First-principles data

Crystal & Case & Functional & Result \\
\hline
gaseous InH2Ph & name: dihydrido(phenyl)indium & ωB97M-V without VV10//ωB97X-D3(BJ) & dipole moment μ 0.70 D \\
single gas-phase pair of neutral H and Cl atoms & lowest electronic state found, positive if the Cl end is positive & scalar-relativistic r²SCAN & dipole moment at a separation of 0.05 Å -0.19 D; dipole moment at a separation of 0.07 Å -0.32 D; dipole moment at a separation of 0.1 Å -0.45 D; dipole moment at a separation of 0.125 Å -0.49 D; dipole moment at a separation of 0.15 Å -0.48 D; dipole moment at a separation of 0.2 Å -0.40 D \\
gaseous Hf(NMe2)4(thf) & thf: tetrahydrofuran & PBE0-D3(BJ) & molecular dipole moment 3.84 D; HOMO energy level -5.17 eV; theoretical ΔE$_{HOMO}$-LUMO 4.81 eV; E$_{ZPE}$ 1165.9 kJ/mol; absolute entropy at 298 K (standard state) 735 J/(mol K); wavenumber of the strongest IR-active mode in the harmonic approximation 2943 cm⁻¹ \\
single gas-phase pair of neutral S and Rh atoms & lowest electronic state found, positive if the Rh end is positive & scalar-relativistic r²SCAN & dipole moment at a separation of 2 Å 2.96 D \\
gaseous Fe(dmbd)(CO)3 & dmbd: 2,3-dimethylbutadiene & PBE0-D3(BJ) & molecular dipole moment 2.97 D; HOMO energy level -6.68 eV; theoretical ΔE$_{HOMO}$-LUMO 6.20 eV; E$_{ZPE}$ 450.3 kJ/mol; absolute entropy at 298 K (standard state) 480 J/(mol K); wavenumber of the strongest IR-active mode in the harmonic approximation 2094 cm⁻¹ \\
gaseous MoH(O)(OSi(OSiH3)3)Br2 & - & ωB97X-D3(BJ) & μ 2.34 D \\
an isolated pair of neutral Xe and Bi atoms & lowest electronic state found, positive if the Bi end is positive & scalar-relativistic r²SCAN & dipole moment at a separation of 4 Å -0.27 D \\
single gas-phase pair of neutral K and Bi atoms & lowest electronic state found, positive if the Bi end is positive & scalar-relativistic r²SCAN & dipole moment at a separation of 1.3 Å -6.31 D; dipole moment at a separation of 1.4 Å -6.46 D; dipole moment at a separation of 1.5 Å -6.48 D; dipole moment at a separation of 1.6 Å -6.44 D; dipole moment at a separation of 1.8 Å -6.41 D; dipole moment at a separation of 2 Å -6.52 D \\